Calculated properties

We ran r2SCAN on Sn2Rh (I4/mcm, No. 140) and found that its crystallographic density Dx is 9.56 g/cm³, its E_compound − E_competing phases is 51 meV atom⁻¹, its cohesive energy is 4.34 eV/atom and its N(EF) is 0.39 per eV per atom. As measured, Sn2Rh (CoGe2 type) has a density of 9.39 g/cm³ (low-temperature form).